First-principles data

Compound, Case, Method, Remark, Log10 of the uptake rate on TiN(100) over that on Si3N4 (150 °C), Log10 of the uptake rate on TiN(100) over that on Si3N4 (250 °C), Log10 of the uptake rate on TiN(100) over that on Si3N4 (350 °C)
bare TiN(100) versus amorphous Si3N4 with 4.3 NH2 and 4.3 NH per nm², "initial uptake of bis(ethylcyclopentadienyl)ruthenium after the inhibitor acetic acid (100 Pa; a full layer wherever it stays), precursor at 10 Pa", transition-state theory on optB88-vdW//r2SCAN+rVV10 (no better than guessing on published processes), "r2SCAN+rVV10 missed its lab check on sticking probabilities; first steps on ideal surfaces, not a film's selectivity; one patch of a glass that a learned potential made; the slab has a lower form; this approach missed its lab check on selectivity; uptake on Si3N4 may be too low; uptake on TiN(100) may be too low", -6.5, -5.1, -4.2